Calculated properties

Task: estimate the PBEsol on HSE06 geometries result for Mg on Si's site next to interstitial C in 4H-SiC (P63mc) (4H polytype, charge -1, spin 1/2, on the quasi-cubic site of Si, about Cs symmetry, nucleus: C with 4 Si at 1.86 to 1.90 Å, 3.03 Å from the atom with the most spin, mean of 2 alike).
Answer: carbon-13 contact hyperfine coupling 11.1 MHz, dipolar part of the ¹³C hyperfine interaction, (A∥ − A_iso)/2 1.84 MHz and spin density integrated over the atom's Voronoi cell 0.018 electrons

Q: What does r2SCAN on HSE06 geometries give for a substitutional beryllium dopant next to a substitutional aluminum dopant in C (Fd-3m, No. 227) (charge 0, spin 1/2, about Cs symmetry, nucleus: C with 4 C at 1.50 to 1.55 Å, 1.5 Å from the atom with the most spin) (remark: in a test radical the isotropic part was over 25% off the all-electron value)?
A: The carbon-13 contact hyperfine coupling is -11.4 MHz and the dipolar part of the ¹³C hyperfine interaction, (A∥ − A_iso)/2 is 1.43 MHz.